At the r²SCAN+U level, Ag2CuBrCl3 (R-3m) shows a magnetic moment on the copper atom of 0.23 Bohr magnetons, a magnetic moment on the bromine atom of 0.15 Bohr magnetons and a magnetic moment on the chlorine atom of 0.09 Bohr magnetons.
At the r²SCAN level, Fe14CoSi (Cmmm) shows a magnetic moment on the cobalt atom of 1.99 Bohr magnetons and a magnetic moment on the silicon atom of -0.12 Bohr magnetons.
According to r²SCAN, La2IrPt3As4 (P-4m2) has a magnetic moment on the iridium atom of 0.26 Bohr magnetons.
According to r²SCAN+rVV10, SrScBi (I4/mmm) has a magnetic moment on the scandium atom of 0.55 Bohr magnetons.
According to r²SCAN, ZrTi5Pd6 (Cmmm) has a magnetic moment on the zirconium atom of -0.19 Bohr magnetons.
At the r²SCAN+rVV10 level, Na4La3NpTe8 (R-3m) shows a magnetic moment on the neptunium atom of 3.83 Bohr magnetons.
According to r²SCAN+rVV10, Cs2NpBr8 (C2/m) has a magnetic moment on the neptunium atom of 2.97 Bohr magnetons.
According to r²SCAN, CeEuF6 (Amm2) has a magnetic moment on the cerium atom of 0.66 Bohr magnetons and a magnetic moment on the europium atom of 6.19 Bohr magnetons.